[PBE0-D3(BJ)] gaseous [ZnEt2]2: d(Zn-C), centre to ligand = 1.946 Å, IAO atomic charge at the Zn center = 1.14 e, Bader charge of the central Zn atom = 0.78 e, interatomic distance between the two central atoms = 3.017 Å
[ωB97X-D3(BJ)] gaseous ZnMe(SiCl3), name: methyl(trichlorosilyl)zinc: Zn–C distance = 1.941 Å, Zn–Si distance = 2.353 Å, C–Zn–Si interatomic angle = 180 degrees
[PBE0-D3(BJ)] gaseous Zn(C2H5)Cl: center-to-ligand Zn-C distance = 1.925 Å, center-to-ligand Zn-Cl distance = 2.094 Å, IAO atomic charge at the Zn center = 1.21 e, Bader charge on the central Zn = 0.91 e
[PBE0-D3(BJ)] gaseous ZnEt2(py), py: pyridine: d(Zn-C), centre to ligand = 1.967 Å, d(Zn-N), centre to ligand = 2.331 Å, IAO atomic charge at the Zn center = 1.21 e, Bader charge of the central Zn atom = 0.86 e
[PBE0-D3(BJ)] gaseous ZnMe(hmds), hmds: bis(trimethylsilyl)amido: d(Zn-C), centre to ligand = 1.911 Å, d(Zn-N), centre to ligand = 1.828 Å, IAO atomic charge at the Zn center = 1.26 e, Bader charge of the central Zn atom = 0.94 e
[ωB97X-D3(BJ)] gaseous ZnMe(NHtBu)⁺, doublet, cation of: (tert-butylamido)(methyl)zinc: center-to-ligand Zn-C separation = 1.913 Å, Zn–N distance = 1.947 Å, C–Zn–N interatomic angle = 180 degrees
[ωB97X-D3(BJ)] gas-phase ligand exchange between Zn(CH3)2 and AlH3 to form ZnH(CH3) and AlH2(CH3): first reactant's reacting Zn–C bond length = 1.94 Å, BO_Mayer(Zn–C) of the reacting bond in reactant 1 = 1.01, Hirshfeld charge q_Zn in reactant 1 = 0.48 e, R_Al–H (reacting bond in reactant 2) = 1.59 Å, MBO(Al–H) for the reacting bond in the second reactant = 0.95, net atomic charge of Al in the second reactant from Hirshfeld analysis = 0.49 e
[ωB97X-D3(BJ)] gas-phase conversion of Zn(C2H5)2 to Zn(C2H5)(SiH3) via silylation by Si2H6 with release of SiH3CH2CH3: first reactant's reacting Zn–C bond length = 1.96 Å, BO_Mayer(Zn–C) of the reacting bond in reactant 1 = 0.97, Hirshfeld charge q_Zn in reactant 1 = 0.48 e, d(Si–Si) of the reacting bond in the second reactant = 2.33 Å, Mayer bond order (MBO) of the second reactant's reacting Si–Si bond = 0.95, Hirshfeld atomic charge of Si at the reaction center in reactant 2 = 0.2 e
[PBE0-D3(BJ)] gaseous Zn(C2H5)I: center-to-ligand Zn-C distance = 1.935 Å, center-to-ligand Zn-I distance = 2.42 Å, IAO atomic charge at the Zn center = 1.13 e, Bader charge on the central Zn = 0.78 e
[ωB97X-D3(BJ)] gaseous ZnMe(NMe2)⁺, doublet, cation of: (dimethylamido)(methyl)zinc (remark: a structure keeps a stray imaginary mode): center-to-ligand Zn-C separation = 1.912 Å, Zn–N distance = 1.952 Å, C–Zn–N interatomic angle = 180 degrees
[ωB97X-D3(BJ)] transition state for formation of Zn(SiHCl2)(C2H5) and C2H6 from Zn(C2H5)2 and SiH2Cl2 by homogeneous vapor-phase silylation, on the singlet potential energy surface: r(Zn–C) for the bond being broken = 2.14 Å, Mayer bond order of the scissile zinc–carbon bond = 0.57, r(H–Si) for the bond being broken = 1.88 Å, Mayer bond order of the scissile hydrogen–silicon bond = 0.54, r(Zn–Si) for the bond being formed = 2.96 Å, Zn–Si Mayer bond order (forming bond) = 0.00
[PBE0-D3(BJ)] gaseous ZnEt2(SMe2): d(Zn-C), centre to ligand = 1.957 Å, d(Zn-S), centre to ligand = 2.822 Å, IAO atomic charge at the Zn center = 1.17 e, Bader charge of the central Zn atom = 0.81 e